First-principles data

DFT-PBEsol gives rhombohedral TlScS2 (R-3m) a formation energy of -1.4 eV atom⁻¹.

DFT-r2SCAN gives hexagonal SrRbCO3F (P-6m2) (in the KSrCO3F lattice) an effective mass of electrons of 0.57 m_0.

CHGNet 0.3.0 (machine-learned potential) gives tetragonal HgW8 (I4/mmm) (+2.4% strain applied along the [001] axis) a lowest zone-centre optic mode frequency (negative when imaginary) of 52.37 cm^-1.

GAM gives orthorhombic GaHBr (Immm) (remark: without LO-TO splitting) an ω_max(Γ) of 4386 cm^-1.

evGW@r2SCAN gives monoclinic ScSeF (C2/m) (+2.25% equibiaxial strain in (001)) a calculated minimum direct energy gap of 4.206 eV.

DFT-r2SCAN gives orthorhombic PdV (Pmma) a lowest zone-centre optic mode frequency (negative when imaginary) of 63.92 cm^-1.

HLE17 gives trigonal Zn2SeTe (P3m1) a harmonic average of the effective mass of holes over crystal directions of 0.384 m_0.

GW (G0W0@r2SCAN) gives Sr2PtSe (R-3m) a calculated Eg of 2.0 eV.